DFT results

Within HSE06, cubic K₂BaAs₆ [Pa3̄] is found to have a magnetic moment of 0.00 μB per atom. Ta2Zn3Ga14Ge [R-3m] was studied in r2SCAN, where its ⟨ε_2^inter⟩ (λ = 800–2500 nm) equals 80.3, its average C_abs/V of a small sphere in water (λ = 700–1350 nm) equals 2.2 μm² per μm³ and its average C_abs/V of a small sphere in water (λ = 400–700 nm) equals 6.9 μm² per μm³. Within r2SCAN+rVV10, the (110) surface of cubic CaPb₃Te₄ [Pm3̄m] is found to have a surface energy per unit area of 0.47 J/m². Within QSGW with the vertex, Be4HfN4 [I4/m] is found to have a bandgap E_g (QSGW + vertex) of 1.58 eV and a minimum direct band gap from QSGW with vertex corrections of 2.10 eV.